Computed values

We ran DFT (r2SCAN) on an In atom (bonded to 6 O; 3.82 Å from the defect) at interstitial H (charge -1; as a hydroxyl; nearest metals Zn at 2.4 Å, Zn at 2.5 Å, In at 2.6 Å, In at 2.6 Å and In at 2.8 Å) in indium zinc oxide (amorphous, 1 In per 2 Zn) (remark: not checked against measurements; a learned potential made the glass; it may ionize in a larger cell; metals trap two of the electrons, and in HSE06 such forms are almost never as stable as charge +1; includes a lasting rearrangement of the glass; without the cell's charged background, about 0.2 eV higher per unit of positive charge; with the core hole its sign may differ) and found that its In 1s binding energy shift without final-state effects, relative to the In average in the defect-free film is -0.46 eV and its initial-state chemical shift of the In 1s XPS binding energy from the same atom's defect-free value is -0.16 eV.
When the reaction Mo(cht)(CO)3 → C10H7MoO3* + H* (by C-H scission; Mo(cht)(CO)3 = tricarbonyl(cycloheptatriene)molybdenum) at a full inhibitor layer of acetylacetone (enol) (bound by Hacac → C5H7O2* + ½ H2; 2.7 per nm²) on bare W(110) surface (1.48 nm² periodic slab model) is calculated with optB88-vdW//r2SCAN+rVV10 (remark: not checked against measurements; a product has no bond to the surface, and might desorb), the reaction energy from the separated reactants to the adsorbed products is -0.29 eV.
We ran RPBE on rescaled r2SCAN geometries on a free-standing 1.21 nm thick (110) film of NiAl (space group Pm-3m) (6 atomic layers, with 8.6 N atoms/nm² adsorbed in an ordered layer on the top face, 300 K, current along [001]) (remark: not checked against measurements) and found that its Sharvin conductance per unit width with EF shifted by -0.2 eV is 11.9 G₀/nm, its Sharvin conductance per unit width with EF shifted by -0.1 eV is 12.3 G₀/nm, its Sharvin conductance per unit width with EF shifted by +0.1 eV is 11.7 G₀/nm and its Sharvin conductance per unit width with EF shifted by +0.2 eV is 11.2 G₀/nm.
When an In atom (bonded to 6 O at 2.13 to 2.22 Å) in amorphous InGaZnO4 quenched at 3 K/ps (pristine structure from quench run 2) is calculated with HSE06 on r2SCAN geometries (remark: such values missed their lab check, which had only other elements; a learned potential made the glass), the ¹¹⁵In C_Q is -127 MHz.
When the gas-phase reaction Al(EtCp)(CH3)2 → Al(CH3)3 + cyclo[C(CH2)CHCHCHCH] is calculated with PBE0-D3(BJ) (remark: not checked against measurements), the ΔH_298K of reaction is 166.9 kJ/mol and the reaction entropy at 298 K and 1 bar is 184 J/(mol K).
We ran rev-vdW-DF2//r2SCAN+rVV10 on the reaction PH2(tBu) → PH(tBu)* + H* (opening one of the surface's Si-Si bonds; PH2(tBu) = (tert-butyl)phosphine) on H-terminated Si(100)-(2×1), one H per surface dimer atom (1.18 nm² periodic slab model) (remark: not checked against measurements) and found that its reaction energy from the separated reactants to the adsorbed products is -0.50 eV.
When N on O's site in amorphous In-Ga oxide (In:Ga = 2:1) (at an O site originally bonded to Ga at 1.86 Å, Ga at 1.94 Å, In at 2.26 Å, Fermi level at the conduction band minimum, against ½N2 and ½O2) is calculated with HISS (remark: a learned potential made the glass; not checked against measurements, and a related check on crystals missed; one site in one model), the E_f (q = +1) is 5.42 eV and the E_f (q = -1) is 3.61 eV.
When an ordered alloy formed by replacing 1 out of every 8 Al atoms with Ga in AlN (aluminium nitride) (space group P6_3mc, no. 186) (WZ structure, P3m1 Al7GaN8 cell, charge state q = 0, tension ∥ [0001], other σij = 0) is calculated with DFT (r2SCAN), the volume change at 1% tensile strain is 0.6 %, the volume change at 2.5% tensile strain is 1.6 %, the volume change at 5% tensile strain is 3.4 %, the volume change at 7.5% tensile strain is 5.3 %, the volume change at 10% tensile strain is 7.4 % and the volume change at 12.5% tensile strain is 9.6 %.